Computed values

## hexagonal Ti2AlC(0001) grown on cubic ZnSe(110), fit 2
r²SCAN+rVV10 results
shortest interatomic distance across the interface: 2.49 Å
interface dipole potential: 0.672 eV